First-principles data

Q: What does DFT (r2SCAN) give for KLiSi2O5 [P21]?
A: The theoretical density is 2.52 g/cm^3, the energy relative to competing phases is 13 meV atom⁻¹ and the atomisation energy per atom is 5.68 eV per atom.